First-principles data

| Formula | Symmetry | Method | Result |
|---|---|---|---|
| Bi(NO3)3 | P2_1/c | r2SCAN+rVV10 | calculated monolayer band gap 3.88 eV; calculated lowest single-layer direct bandgap 3.88 eV; calculated single-layer band gap including spin-orbit interaction 3.54 eV |
| GeSi2As3 | C2/m | hybrid DFT (HSE06) | calculated monolayer band gap 2.36 eV |
| Sc2PuCl6 | C2/m | hybrid DFT (HSE06) | calculated monolayer band gap 0.77 eV |
| La2Rh | P-3m1 | r2SCAN+rVV10 | calculated monolayer band gap 0.00 eV |
| SrMnC | P4/nmm | r2SCAN+rVV10 | calculated monolayer band gap 0.00 eV |
| VTe3 | Cmcm | r2SCAN+rVV10 | calculated monolayer band gap 0.00 eV |
| uranyl metaborate | C2/c | hybrid DFT (HSE06) | calculated monolayer band gap 4.97 eV |
| PbI2 | P3m1 | hybrid DFT (HSE06) | calculated monolayer band gap 3.30 eV |
| AgBiO2 | P2_1/m | hybrid DFT (HSE06) | calculated monolayer band gap 3.18 eV |
| Co2VS3 | P2_1/m | hybrid DFT (HSE06) | calculated monolayer band gap 1.08 eV |
| ZrGe2F8 | C2/m | hybrid DFT (HSE06) | calculated monolayer band gap 5.98 eV |
| BaSn2Cl6 | C2/m | hybrid DFT (HSE06) | calculated monolayer band gap 4.59 eV |